{"compound": "orthorhombic In4 La1 Ni1", "space_group": "Cmcm, No. 63", "system": "geometry optimized at the r²SCAN level, axis convention a < c < b", "method": "LAK + Boltzmann transport with a constant mean free path", "remark": "the same calculation in r2SCAN missed its lab check; a component's sign depends on the scattering that is assumed", "ordinary R_H at 295 K (H ∥ a, low-field limit, negative if electron-like) [×10⁻¹⁰ m³/C]": -0.417, "ordinary Hall effect (OHE) coefficient in a weak b-axis magnetic field at 295 K (negative for electrons) [×10⁻¹⁰ m³/C]": 3.50, "initial slope dρ_H/dB of the ordinary Hall resistivity at 295 K for B ∥ c (negative if electron-like) [×10⁻¹⁰ m³/C]": 4.81, "direction-averaged initial slope dρ_H/dB of the ordinary Hall resistivity at 295 K (negative if electron-like) [×10⁻¹⁰ m³/C]": 2.63}
{"compound": "(001)-oriented SrRuO3/P4mm-BaTiO3/SrRuO3 heterostructure with RuO2-terminated electrodes under short-circuit boundary conditions", "system": "17 cation planes thick, ending in BaO, cubic perovskite SrRuO3 strained to fit the film, abrupt single-domain model, with Ca in place of all the outermost cations at its top interface, polarized toward the top interface", "method": "TASK on r²SCAN+rVV10 geometries", "remark": "not checked against measurements; sensitive to spin", "internal electric field along the film normal (positive along the polarization) [MV/cm]": -2.6}
{"compound": "B4 zinc oxide", "system": "complex formed by H at an interstitial site and Cu substituting for Zn, charge 0, Cs symmetry, local vibrational mode: the 2nd highest of 4, a bend or wag of H across its bond to O", "method": "r2SCAN", "proportion of the vibrational mode's kinetic energy localised on the hydrogen of the defect": 0.93, "fraction of the mode's kinetic energy on one O atom 0.99 Å from the defect H atom": 0.05, "angle between the c axis and the displacement of the defect H atom [deg]": 89}
{"compound": "the reaction SiH3Cl* → SiH3* + Cl* on Mo(110)", "method": "optB88-vdW//rev-vdW-DF2", "remark": "the same calculation in rev-vdW-DF2 missed its lab check; it probably has a faster way to split; the saddle is mainly another motion than the bond's breaking", "E_a from the adsorbed reactant [eV]": 0.32, "TS energy vs. gas-phase reactant [eV]": -2.01}
{"compound": "zb-Al0.67Sc0.33N:Mg,Ti with Mg on 8.33% and Ti on 8.33% of cation sites", "system": "0 GPa, Al24Sc16Ti4Mg4N48 quasirandom supercell, single configuration", "method": "HSE06 on r²SCAN+rVV10 geometries", "remark": "not checked against measurements", "highest occupied level relative to that of the wurtzite phase, aligned at the anions [eV]": -0.05, "conduction-band offset relative to the wurtzite phase, aligned at the anions [eV]": 0.01}
{"compound": "the second transition state in the aqueous cleavage of the Si-Si bond of Si(GeH3)2(OH)-SiH3 (a cluster model of SiGe) by OH⁻", "system": "3 further explicit waters, etchant at 1 mol/L, associative path; at this point: Si-Si breaks", "method": "ωB97M-V/SMD//B3LYP-D4", "Wiberg index of the scissile Si–Si bond to the leaving group": 0.34, "intrinsic atomic orbital partial charge on the central silicon atom [e]": 1.02, "IAO charge on the leaving Si [e]": -0.17}
{"compound": "In-N bond breaking by acid hydrolysis (H3O⁺, aqueous) in the In(OH)2(H2O)-NH2 cluster model of InN", "system": "hydrolysis in 1 M etchant with 3 extra explicit solvent waters", "method": "B3LYP-D4/C-PCM", "remark": "this method missed its lab check; the metal has fewer neighbors than in many solids, so may react far more easily than its film; the metal may hold too few waters; ωB97M-V's barriers on metals are below measured ones", "free energy difference at 25 °C between the two points that fix the ωB97M-V barrier (upper minus lower) [kJ mol⁻¹]": 56.0}
{"compound": "gaseous OMCTS⁺", "system": "doublet, cation of: octamethylcyclotetrasiloxane", "method": "ωB97X-D3(BJ)", "minimum Hirshfeld spin population on a single CH3 group": 0.00, "max. Hirshfeld spin population per CH3 group": 0.65, "lowest Hirshfeld spin population among the silicon atoms": 0.00, "highest Hirshfeld-partitioned spin population at a single Si center": 0.13, "lowest Hirshfeld spin population among the oxygen atoms": 0.00, "highest Hirshfeld-partitioned spin population at a single O center": 0.06}
{"compound": "Pt_Si in δ-Ni2Si(100) (Ni termination, depth 0.6 Å)", "system": "b < a < c setting", "method": "rev-vdW-DF2", "remark": "this method missed its lab check on pure metals; the clean slab may be magnetic", "substitution energy of Pt for Si relative to bulk Pt and bulk Si [eV]": 1.95}
{"compound": "Cl⁻ production by DEA to gas-phase SeOCl with SeO as the neutral fragment", "method": "CCSD(T)//ωB97X-D3(BJ)", "remark": "not checked against measurements", "thermochemical threshold at 0 K [eV]": -1.29}
{"compound": "MgZn7Se8", "space_group": "F-43m", "system": "Ti on Mg's site, an ordered alloy", "method": "HSE06", "remark": "this method missed its lab check on levels", "photoluminescence linewidth at 300 K for recombination of a valence-band hole with the defect in charge state 0 [eV]": 0.29}
{"compound": "gaseous AuO⁻", "system": "singlet, anion of: gold monoxide", "method": "ωB97X-D3(BJ)", "zero-point vibrational energy [eV]": 0.041, "harmonic frequency ω_e [cm-1]": 658}
{"compound": "amorphous InGaO_x (In/Ga = 1/1)", "system": "O atom (bonded to 1 In and 2 Ga; 3.58 Å from the defect) at interstitial H (charge +1; as a hydroxyl; nearest metals In at 2.7 Å, In at 2.7 Å, Ga at 2.8 Å, In at 2.8 Å and In at 2.9 Å)", "method": "r2SCAN", "remark": "such values missed their lab check; a learned potential made the glass; includes a lasting rearrangement of the glass", "electric quadrupole coupling constant C_Q of the O-17 nucleus [MHz]": 5.36, "asymmetry η_Q of the quadrupole coupling tensor": 0.30}
{"compound": "amorphous GaZnO_x (Ga/Zn = 1/1)", "system": "O atom (bonded to 2 Ga and 1 Zn; 2.65 Å from the defect) at an O vacancy (charge +2; the missing O was bonded to 1 Ga and 2 Zn; nearest metals Ga at 1.8 Å, Zn at 2.1 Å, Zn at 2.2 Å, Ga at 3.2 Å and Zn at 3.5 Å)", "method": "r2SCAN", "remark": "such values missed their lab check; a learned potential made the glass", "electric quadrupole coupling constant C_Q of the O-17 nucleus [MHz]": 5.02, "asymmetry η_Q of the quadrupole coupling tensor": 0.17}
{"compound": "amorphous 1:3:2 indium-gallium-zinc oxide", "system": "Ga atom (bonded to 4 O; 3.62 Å from the defect) at interstitial H (charge -1; as a hydroxyl; nearest metals Zn at 2.4 Å, In at 2.7 Å, Ga at 2.7 Å, Zn at 2.7 Å and In at 2.8 Å)", "method": "HSE06 on r²SCAN geometries", "remark": "such values missed their lab check; a learned potential made the glass; metals trap two of the electrons, and in HSE06 such forms are almost never as stable as charge +1; includes a lasting rearrangement of the glass", "C_Q (e²qQ/h) of ⁷¹Ga [MHz]": 10.6}
{"compound": "reaction Ru(C6H6)(chd)* → Ru(cyclo[CH2CHCHCHCHCH])(C6H6)* + H* on Ru(0001) precovered with 7.5 O per nm²", "system": "1.59 nm² cell, chd: 1,3-cyclohexadiene", "method": "optB88-vdW//rev-vdW-DF2", "remark": "the same calculation in rev-vdW-DF2 missed its lab check on clean surfaces' barriers; any barrier to entering the layer is left out", "TS energy vs. gas-phase reactant [eV]": -0.25}
{"compound": "gas-phase dissociative electron attachment e⁻ + ZnMe2(py) → ZnMe(py)⁻ (as loosely held pieces) + CH3", "system": "py: pyridine", "method": "PBE0-D3(BJ)//ωB97X-D3(BJ)", "remark": "not checked against measurements", "thermochemical threshold at 0 K [eV]": 2.36}
{"compound": "HfZrO4", "space_group": "Pc", "system": "Al on Zr's site, polar orthorhombic phase, Hf and Zr in alternate (001) planes, charge -1", "method": "r2SCAN", "average Bader charge of 2 O atoms 1.9 Å from the defect center [e]": -1.42, "average Bader charge of 3 O atoms 2.0 Å from the defect center [e]": -1.41, "Bader partial charge q on one oxygen atom lying 2.1 Å from the defect center [e]": -1.38, "Bader partial charge q on one oxygen atom lying 2.8 Å from the defect center [e]": -1.27, "Bader partial charge q on one hafnium atom lying 3.2 Å from the defect center [e]": 2.65, "Bader partial charge q on one oxygen atom lying 3.2 Å from the defect center [e]": -1.31}
{"compound": "elementary step CH3NH* → CH3N* + H* on the Si-terminated (011) surface of MnP-type RhSi (axes b < a < c)", "method": "RPBE//rev-vdW-DF2", "E_a from the adsorbed reactant [eV]": 1.89}
{"compound": "thiophene adsorbed on α-quartz SiO2(0001) with 9.7 geminal silanols per nm²", "system": "coverage 0.70 per nm², intact", "method": "ωB97M-V//r²SCAN+rVV10", "remark": "the same calculation in r2SCAN+rVV10 missed its lab check", "E_ads (negative for stable adsorption) [eV]": -0.40}
{"compound": "the gas-phase ligand exchange NbCl5 + Si2H6 → NbHCl4 + SiH3SiH2Cl", "method": "transition-state theory with Eckart tunneling on PBE0-D3(BJ)//ωB97X-D3(BJ)", "remark": "not checked against measurements", "base-10 logarithm of the limiting high-pressure rate constant k_∞ in cm³ molecule⁻¹ s⁻¹ at 100 °C": -23.2, "base-10 logarithm of the limiting high-pressure rate constant k_∞ in cm³ molecule⁻¹ s⁻¹ at 200 °C": -21.3, "base-10 logarithm of the limiting high-pressure rate constant k_∞ in cm³ molecule⁻¹ s⁻¹ at 300 °C": -20.1, "base-10 logarithm of the limiting high-pressure rate constant k_∞ in cm³ molecule⁻¹ s⁻¹ at 400 °C": -19.2}
{"compound": "m-hafnia", "system": "complex formed by an O vacancy defect and Si substituting for Hf, charge -1, spin 1/2, on the O site with 3 Hf at a mean 2.08 Å, about C1 symmetry, nucleus: O with 3 Hf at 2.04 to 2.14 Å, 2.88 Å from the atom with the most spin", "method": "HSE06", "p contribution to the site's PAW-sphere spin magnetisation [electrons]": 0.006}
{"compound": "CCH2CH2CHCCH2CHC* + O* → CCH2CH2CCCH2CHC* + OH* on Ir(211)", "method": "harmonic transition-state theory on rev-vdW-DF2", "remark": "this method missed its lab check on barriers", "log10 of the forward rate constant in s⁻¹ at 200 °C, per site at unit coverages": -0.1, "log10 of the forward rate constant in s⁻¹ at 300 °C, per site at unit coverages": 2.2, "log10 of the forward rate constant in s⁻¹ at 400 °C, per site at unit coverages": 3.9, "300 °C reverse rate constant per site at unit coverages, log10(k/s⁻¹)": -1.4}
{"compound": "O loss from CO2* to give CO* and O* on the Si-terminated (112) facet of tetragonal-phase MoSi2 already covered by 12.1 O adatoms per nm²", "system": "supercell area of 1.24 nm²", "method": "harmonic transition-state theory on RPBE//rev-vdW-DF2", "remark": "the layer has a lower arrangement that the search missed; the barrier may be too high, as the path starts above the reactants' lowest state; the surface itself rearranges; the layer rearranges into a higher form than its reference, and a lower one may exist; may include a further rebuilding of the surface", "base-10 logarithm of the reaction probability per incident gas molecule at 300 °C, if not blocked by the layer": -13.2}
{"compound": "amorphous InGaZnO4 with 6.9 OH/nm²", "system": "reaction O-H* + O-SiH2(NHtBu)* → (O)2SiH2* + tBuNH2 (later ligand exchange; following O-H* + SiH2(NHtBu)2 → O-SiH2(NHtBu)* + tBuNH2; the grafted Si is bonded to one O of the surface), 1.16 nm² supercell", "method": "RPBE//r²SCAN+rVV10", "remark": "not checked against measurements; may be largely strain; one patch of a glass that a learned potential made; other bonds change too", "reaction energy to the separated products [eV]": 0.39, "desorption energy of the gas-phase product [eV]": -0.23}
{"compound": "diamond cubic silicon", "system": "vanadium substitutional, charge state -1, 2 unpaired electrons, free-carrier scattering neglected", "method": "r²SCAN + T-matrix and Boltzmann transport", "remark": "this method missed its lab check on dopants that give free carriers; leaves out scattering by the defect's spin or reorientation", "defect concentration giving Δκ_L/κ_L,0 = −10% at 300 K [cm⁻³]": 5.3e+18, "defect concentration giving Δκ_L/κ_L,0 = −50% at 300 K [cm⁻³]": 1.1e+20}
{"compound": "initially clean RuAl(110) after adsorption of 23.9 O atoms per nm²", "system": "removal of one surface atom as RuO4(g), 1.00 nm² supercell", "method": "r²SCAN+rVV10", "remark": "not checked against measurements; a rebuilt layer, which a real surface needn't reach; an upper bound; r2SCAN+rVV10's magnetism here may be an artefact", "energy of removal at the most favourable site found, using surface ligands where any are needed [eV]": 13.61}
{"compound": "ligand redistribution MoO2Br2(g) + AlH(CH3)2(g) → MoH(O)2Br(g) + Al(CH3)2Br(g)", "method": "ωB97X-D3(BJ)", "first reactant's reacting Mo–Br bond length [Å]": 2.38, "Mayer bond order of the reacting Mo-Br bond in the first reactant": 1.03, "q_Hirshfeld(Mo) in the first reactant [e]": 0.83, "length of the reacting Al–H bond in the second reactant [Å]": 1.59, "Mayer bond index for the Al-H bond that reacts in the second reactant": 0.94, "aluminum partial charge in reactant 2 (Hirshfeld scheme) [e]": 0.55}
{"compound": "electron-induced dipolar dissociation of gaseous NbO(NH2) into O⁻ and Nb(NH2)⁺", "method": "ωB97M-V//ωB97X-D3(BJ)", "remark": "not checked against measurements; unsure, as CCSD(T) disagrees", "thermochemical threshold at 0 K [eV]": 12.18}
{"compound": "slab model of the monoclinic ZrO2 (100) surface (P21/c, free-standing, 6 cation layers)", "system": "2 H2O adsorbed on each surface per 28 Å² cell", "method": "r²SCAN+rVV10", "remark": "not checked against measurements", "ECN of cation layer 1 from each surface, averaged over the two sides": 6.6, "ECN of cation layer 2 from each surface, averaged over the two sides": 6.7, "ECN of cation layer 3 from each surface, averaged over the two sides": 6.7}
{"compound": "c-boron arsenide", "system": "Sb substituting for As, neutral charge state, defect density 1×10²⁰ cm⁻³", "method": "r²SCAN + T-matrix and Boltzmann transport", "remark": "this method missed its lab check", "lattice thermal conductivity κ_L at 300 K for a boundary mean free path of 20 nm [W/mK]": 20.8, "lattice thermal conductivity κ_L at 300 K for a boundary mean free path of 100 nm [W/mK]": 63.5, "lattice thermal conductivity κ_L at 300 K for a boundary mean free path of 1000 nm [W/mK]": 142}
{"compound": "formation of RuH(BH2O)F4 from RuOF4 and BH3 via gas-phase addition", "method": "PW6B95-D3(BJ) on a saddle from the learned potential OrbMol-v2", "remark": "not checked against measurements; DFT didn't confirm this saddle", "electronic energy of the transition state for step 1 of 2 on the singlet pathway relative to the separated reactants [kJ mol⁻¹]": 1.6, "electronic energy of the transition state for step 2 of 2 on the singlet pathway relative to the separated reactants [kJ mol⁻¹]": -25.9}